First-principles data

[r2SCAN+rVV10//rev-vdW-DF2] reaction 2 Ni(CH2CHCH2)Cp(g) + 101/14 Al(CH3)3(g) → Ni2Al3(s) + 2 Al(CH3)2Cp(g) + 31/14 AlCp(g) + 11/14 H2(g) + 88/7 CH4(g) (remark: this method missed its lab check, putting depositions too far uphill): electronic contribution to the reaction energy = -7.77 eV, Gibbs reaction energy at 200 °C, all gases at 1 bar each = -10.72 eV, Gibbs reaction energy at 300 °C, all gases at 1 bar each = -11.33 eV, Gibbs reaction energy at 400 °C, all gases at 1 bar each = -11.90 eV
[rev-vdW-DF2] reaction 6 Al(C2H5)3(g) + 1/2 [ScI3]2(g) → Al3Sc(s) + 3 Al(C2H5)2I(g) + 6 C2H4(g) + 6 C2H6(g) (remark: this method missed its lab check, putting depositions too far uphill): electronic contribution to the reaction energy = 0.50 eV, Gibbs reaction energy at 200 °C, all gases at 1 bar each = -4.68 eV, Gibbs reaction energy at 300 °C, all gases at 1 bar each = -5.70 eV, Gibbs reaction energy at 400 °C, all gases at 1 bar each = -6.68 eV
[rev-vdW-DF2] reaction 1/2 [RuCl2(CO)3]2(g) + H2O(g) → Ru(s) + CO2(g) + 2 CO(g) + 2 HCl(g) (remark: this method missed its lab check, putting depositions too far uphill): electronic contribution to the reaction energy = 2.40 eV, Gibbs reaction energy at 200 °C, all gases at 1 bar each = -0.21 eV, Gibbs reaction energy at 300 °C, all gases at 1 bar each = -0.69 eV, Gibbs reaction energy at 400 °C, all gases at 1 bar each = -1.16 eV
[r2SCAN+rVV10//rev-vdW-DF2] reaction Ti(CH3)Cl3(g) + Si2Cl6(g) + 5 H2(g) → TiSi2(s) + CH4(g) + 9 HCl(g) (remark: this method missed its lab check, putting depositions too far uphill): electronic contribution to the reaction energy = 6.04 eV, Gibbs reaction energy at 200 °C, all gases at 1 bar each = 4.14 eV, Gibbs reaction energy at 300 °C, all gases at 1 bar each = 3.73 eV, Gibbs reaction energy at 400 °C, all gases at 1 bar each = 3.33 eV